ScNiZn5 (P4/mmm)
functional: r2SCAN
avg. Bader charge (Sc): 1.49 e
avg. Bader charge (Ni): -0.59 e
avg. Bader charge (Zn): -0.18 e

La8P3OS4 (R-3m, #166)
functional: r2SCAN+rVV10
avg. Bader charge (La): 1.62 e
avg. Bader charge (P): -1.84 e
avg. Bader charge (O): -1.48 e
avg. Bader charge (S): -1.49 e

Ni2Sc2Si (C2/c, #15)
functional: r2SCAN
avg. Bader charge (Sc): 1.53 e
avg. Bader charge (Ni): -1.16 e
avg. Bader charge (Si): -0.75 e

Pr5Rh4Sn10 (P4/mbm)
functional: r2SCAN
avg. Bader charge (Pr): 1.48 e
avg. Bader charge (Rh): -1.10 e
avg. Bader charge (Sn): -0.30 e

BaYPd2Al4 (Amm2)
functional: r2SCAN
avg. Bader charge (Ba): 1.11 e
avg. Bader charge (Y): 1.64 e
avg. Bader charge (Pd): -3.07 e
avg. Bader charge (Al): 0.85 e

InSe (indium monoselenide) (Pmmn, #59)
functional: r2SCAN+rVV10
avg. Bader charge (In): 0.85 e
avg. Bader charge (Se): -0.85 e

sillenite-type bismuth silicon oxide
functional: r2SCAN
avg. Bader charge (Bi): 1.89 e
avg. Bader charge (Si): 3.29 e
avg. Bader charge (O): -1.30 e

RuMn3N (Pmmm, #47)
functional: r2SCAN
avg. Bader charge (Mn): 0.79 e
avg. Bader charge (Ru): -0.77 e
avg. Bader charge (N): -1.58 e

LaNi2As2 (I4/mmm)
functional: r2SCAN
avg. Bader charge (La): 1.55 e
avg. Bader charge (Ni): -0.07 e
avg. Bader charge (As): -0.71 e

PuCo2Br8 (C2/m, #12)
functional: r2SCAN+U+rVV10
avg. Bader charge (Co): 1.06 e
avg. Bader charge (Pu): 2.05 e
avg. Bader charge (Br): -0.52 e

Pa3ScRb4Te8 (R-3m, #166)
functional: r2SCAN+rVV10
avg. Bader charge (Rb): 0.76 e
avg. Bader charge (Sc): 1.68 e
avg. Bader charge (Pa): 1.74 e
avg. Bader charge (Te): -1.24 e

BaSi2-type barium digermanide
functional: r2SCAN
avg. Bader charge (Ba): 1.33 e
avg. Bader charge (Ge): -0.67 e

V4Sc2Si3C3 (C2/c, #15)
functional: r2SCAN
avg. Bader charge (Sc): 1.58 e
avg. Bader charge (V): 1.25 e
avg. Bader charge (Si): -0.93 e
avg. Bader charge (C): -1.79 e

Fe6YGe6 (Cmcm, #63)
functional: r2SCAN
avg. Bader charge (Y): 1.60 e
avg. Bader charge (Fe): 0.14 e
avg. Bader charge (Ge): -0.41 e

half-Heusler RuHfSb
functional: r2SCAN
avg. Bader charge (Hf): 1.63 e
avg. Bader charge (Ru): -1.32 e
avg. Bader charge (Sb): -0.30 e

Pt2SrS3 (P4_12_12, #92)
functional: r2SCAN
avg. Bader charge (Sr): 1.60 e
avg. Bader charge (Pt): 0.17 e
avg. Bader charge (S): -0.64 e

RhCoRbSe3 (P2_1/m, #11)
functional: r2SCAN
avg. Bader charge (Rb): 0.81 e
avg. Bader charge (Co): 0.65 e
avg. Bader charge (Rh): 0.35 e
avg. Bader charge (Se): -0.60 e

C4H8ClLiO2 (P2_12_12_1, #19)
functional: r2SCAN+rVV10
avg. Bader charge (Li): 0.90 e
avg. Bader charge (H): 0.05 e
avg. Bader charge (C): 0.46 e
avg. Bader charge (O): -1.15 e
avg. Bader charge (Cl): -0.85 e

HfUN2 (R-3m, #166)
functional: r2SCAN
avg. Bader charge (U): 1.50 e
avg. Bader charge (Hf): 2.19 e
avg. Bader charge (N): -1.84 e

Co10HfSc (Pmmm, #47)
functional: r2SCAN
avg. Bader charge (Sc): 1.60 e
avg. Bader charge (Hf): 1.69 e
avg. Bader charge (Co): -0.33 e

TiMo2Ge6 (C222)
functional: r2SCAN
avg. Bader charge (Ti): 1.29 e
avg. Bader charge (Mo): 0.40 e
avg. Bader charge (Ge): -0.35 e

Sr2TiO9P2 (Cc, #9)
functional: r2SCAN
avg. Bader charge (Sr): 1.70 e
avg. Bader charge (Ti): 2.38 e
avg. Bader charge (P): 3.87 e
avg. Bader charge (O): -1.50 e

GaIr2BaGe (I4mm, #107)
functional: r2SCAN
avg. Bader charge (Ba): 1.30 e
avg. Bader charge (Ir): -0.84 e
avg. Bader charge (Ga): 0.28 e
avg. Bader charge (Ge): 0.11 e

MnCoAc2O6 (Fm-3m, #225)
functional: r2SCAN+U
avg. Bader charge (Co): 1.43 e
avg. Bader charge (Mn): 1.96 e
avg. Bader charge (Ac): 2.29 e
avg. Bader charge (O): -1.33 e